Computed values

BaSe2O5 (P21/c, monoclinic) by hybrid DFT (HSE06) => net spin moment 0.00 Bohr magnetons per atom
In2Ca2O5 (Pnma, orthorhombic) by hybrid DFT (HSE06) => net spin moment 0.00 Bohr magnetons per atom
Zr2As3Se (P4mm, tetragonal) by DFT (r2SCAN) => net spin moment 0.00 Bohr magnetons per atom
PdErSi (Pmmn, orthorhombic) by DFT (r2SCAN) (remark: 4f moments left out) => net spin moment 0.00 Bohr magnetons per atom
Au7Pd (Fm-3m, cubic) by r²SCAN+rVV10 => net spin moment 0.00 Bohr magnetons per atom
Zr8N8HI8 (Pmm2) by r²SCAN+rVV10 => net spin moment 0.00 Bohr magnetons per atom
GaLaGe2O7 (P21/c, monoclinic) by hybrid DFT (HSE06) => net spin moment 0.00 Bohr magnetons per atom
Pb4Y5 (Cmce, orthorhombic) by DFT (r2SCAN) => net spin moment 0.00 Bohr magnetons per atom
Ti7V16WO32 (I-42m) by r²SCAN+U => net spin moment 0.00 Bohr magnetons per atom
BeGeN2 (C222) by DFT (r2SCAN) => net spin moment 0.00 Bohr magnetons per atom
SnAg4Se4 (Cmcm, orthorhombic) by r²SCAN+rVV10 => net spin moment 0.00 Bohr magnetons per atom
Bi2OS2 (P4/nmm, tetragonal) by rev-vdW-DF2 => net spin moment 0.00 Bohr magnetons per atom
AgBSe2 (I-42d, tetragonal) by r²SCAN+rVV10 => net spin moment 0.00 Bohr magnetons per atom
NaUCl6 (C2/m) by r²SCAN+rVV10 (remark: the magnetic order is undecided) => net spin moment 0.12 Bohr magnetons per atom
CsCoO2 (Cmce) by r²SCAN+U => net spin moment 0.00 Bohr magnetons per atom
Al3Ac (P63/mmc, hexagonal) by DFT (r2SCAN) => net spin moment 0.00 Bohr magnetons per atom